First-principles data

| compound | functional | remark | substitution energy of Br for Ta (Br referenced to gas-phase HBr minus ½ H₂, Ta to solid Ta) [eV] | segregation energy E_seg with respect to the same type of site at a depth of 4.6 Å (negative if this site is favoured) [eV] |
|---|---|---|---|---|
| single bromine solute atom on a substitutional site 2.2 Å below the (110) surface of tantalum | RPBE on rescaled rev-vdW-DF2 geometries | the same calculation in rev-vdW-DF2 missed its lab check on pure metals | 3.27 | 0.40 |